DFT results

reaction CF₂BrI(g) + e⁻ → CF₂I⁺(g) + Br⁻(g) + e⁻
functional: r2SCAN-D4//ωB97X-D3(BJ)
remark: not checked against measurements
thermochemical onset at 0 K: 7.42 eV